Computed values

[transition-state theory on optB88-vdW//r²SCAN+rVV10] clean tungsten (110) surface, reaction MoF6 → MoF5* + F* at a full inhibitor layer of acetylacetone (enol) (bound by Hacac → C5H7O2* + ½ H2; 2.7 per nm²), supercell area 1.48 nm², p_gas = 10 Pa (remark: not checked against measurements; each molecule is taken to wait as the bound ion; from a constrained structure, not a true saddle; the inhibitors move aside, over an unknown barrier; the rate leaves out the wait in a deeper state, so may be far too fast; the top may be a constrained point on the way into the layer; with estimated vibrations): log10 of the reverse rate constant in s⁻¹ (400 °C) = 2.9